DFT results

Compound	Case	Functional	Minimum Be–As interatomic distance in charge state -1 [angstrom]	Distance of the Be atom from the lattice site, charge -1 [angstrom]
cubic gallium arsenide	Be substituting for Ga	hybrid DFT (HSE06)	2.29	0.05